rev-vdW-DF2 predicts that the reaction chd* → cyclo[CH2CHCHCHCHCH]* + H* on Ir(111) precovered with 5.8 CO per nm² (1.03 nm² cell, chd: 1,3-cyclohexadiene) (remark: this method missed its lab check on clean surfaces' barriers; the layer rearranges into a higher form than its reference, and a lower one may exist; any barrier to entering the layer is left out) has an Ea,app (from the gas-phase reactant) of -1.25 eV.